[ωB97X-D3(BJ)] gaseous Mo(SiMe3)F5, name: pentafluoro(trimethylsilyl)molybdenum (remark: the neutral has a lower form): maximum F-Mo-Si angle = 126 degrees